Computed values

## MgCdTe2 (P4/mmm)
TM results
density of states within about 0.4 eV of the Fermi level: 0.314 states/eV per atom
energy of mixing from CdTe and MgTe in the Fm-3m structure: 8.283 meV/atom